Computed values

P substituting for Ru at the Σ3 (112)[1-10] symmetric tilt grain boundary in CsCl-type RuAl, substituting for Ru 1.3 Å from the boundary plane, one solute atom per 0.87 nm² by DFT (r2SCAN) (remark: not checked against measurements; the host has moments that may be an artifact) => energy change on moving the solute from a substitutional site in bulk RuAl to the segregation site -0.93 eV
Co replacing Al at the coincidence interface of RuAl(110) with O-terminated α-quartz SiO2(0001), substituting on the most open Al site, one solute atom per 1.26 nm², matched at 10:6 surface cells, rotated by 0°, SiO2 strained by 1.1% and -1% by DFT (r2SCAN) (remark: not checked against measurements; an idealized interface, with no sites tried inside the SiO2; the partner has distorted; the host has moments that may be an artifact; the interface was relaxed in a higher electronic state) => energy change on moving the solute from a substitutional site in bulk RuAl to the segregation site 0.24 eV